[HSE06] HfIrSn (space group P-62m) (remark: doubtful: it includes the strain energy of another functional's geometry): E_f = -0.9 eV per atom
[PBEsol] α-cristobalite SiO2: theoretical energy band gap = 5.6 eV [measured: SiO2 (phase not stated): band gap = 9.0 eV (300 K)]
[optB88-vdW] Ti2Ta (space group Fd-3m): DOS near EF (about ±0.2 eV) = 1.793 states/eV per atom, spin polarization near EF = 8.00 %, highest spin moment of any atom = 0.583 μ_B
[HSE06+D3] Al2Ca2S5 (space group P-3m1): ρ_calc = 2.415 g/cc, mean distance to the closest neighbouring atom = 2.398 angstrom, cell length a = 3.825 angstrom, cell length c = 15.97 angstrom, mean distance between the S site and its first-shell neighbors = 2.520 angstrom